DFT results

α-Ga2O3 (R-3c) with Ti on 1.56% of the Ga sites (6.5×10²⁰ cm⁻³), periodic array of neutral dopants, at the undoped r2SCAN lattice, site symmetry 1, no spin-orbit coupling; TASK on r2SCAN geometries (remark: not checked against measurements; another form is close in energy, and other methods may prefer it); mean position of the second-lowest minority-spin-channel Ti-d state in the conduction band with respect to the valence-band top 7.05 eV; lowest energy of the second-lowest minority-spin Ti-d-like band in the conduction band above the valence band maximum 7.04 eV; top of the second-lowest minority-spin Ti d state within the conduction band, measured from the VBM 7.06 eV; filling of the second-lowest minority-spin Ti d level in the conduction band 0.0 %; Ti share of the second-lowest minority-spin Ti d level in the conduction band 79 %